DFT results

Crystal  Symmetry  Case  Theory  Remark  Result
Y2Si3  Fdd2, No. 43  -  PET-OMAD-S (machine-learned potential)  -  G_Hill 42.80 GPa; Young's modulus (Voigt–Reuss–Hill average) 110.9 GPa; Poisson's ratio (Hill) 0.295; longitudinal sound velocity vl (polycrystalline) 5.665 km/s; polycrystalline shear wave velocity 3.052 km/s; ΘD (elastic) 380.5 K
TaHfMoS6  P3m1  on the lattice of TaTiMoS6  HSE06+D3(BJ)  -  calculated band-gap energy 0.00 eV
NaAu  Cmcm, No. 63  -  SOGGA11  -  formation energy from the elements -0.11 eV per atom
Mg3Zn3S2Te2Se2  Cm, No. 8  -  GGA-PBEsol  doubtful  total (electronic + ionic) dielectric constant 9.3
PdCuSc2  Fm-3m, No. 225  in the PdCuAl2 lattice  r2SCAN meta-GGA  -  mean nearest-neighbour distance 2.604 Å; average distance from the Sc site to its 8 nearest neighbors 2.604 Å
Ti3VAl2C2  P3m1, No. 156  -  r2SCAN meta-GGA  -  ρ 4.258 g/cm3; mean nearest-neighbour distance 2.259 Å; a 3.006 Å; unit cell dimension c 13.58 Å; average distance from the V site to its 3 nearest neighbors 2.042 Å
In5Ga3As8  R3m  -  HSE06 hybrid DFT  -  calculated minimum direct band gap 0.396 eV
MgC2  P42/mnm  -  HSE06 hybrid DFT  -  calculated minimum direct band gap 4.024 eV